Simulation summary

With r²SCAN+rVV10, we obtain for CuRhF5 (C2/c, monoclinic) a layer exfoliation energy of 14.7 meV Å⁻², an energy per atom required to isolate a layer from the bulk of 41 meV per atom, a monolayer ionization energy of 7.85 eV and a monolayer electron affinity of 6.99 eV.

With r²SCAN+rVV10, we obtain for C5H4CdN2O5 (P2_1/c, monoclinic) a layer exfoliation energy of 33.6 meV Å⁻², an energy per atom required to isolate a layer from the bulk of 53 meV per atom, an exfoliation energy E_exf with the layer frozen at its bulk geometry of 75.5 meV Å⁻², a monolayer ionization energy of 6.67 eV and a monolayer electron affinity of 3.03 eV.